Computed values

Compound & Space group & Case & Theory & Remark & log₁₀(N_vac/N_host) for a trapped C fraction of 0.5 at T = 100 °C & log₁₀(N_vac/N_host) for a trapped C fraction of 0.5 at T = 400 °C & log₁₀(N_vac/N_host) for a trapped C fraction of 0.5 at T = 800 °C \\
\hline
Pd2Si & P-62m, hexagonal & C bound to the Si vacancy, lowest in energy of the symmetry-distinct Si sites & DFT (r2SCAN) & not checked against measurements & -9.5 & -5.9 & -4.3 \\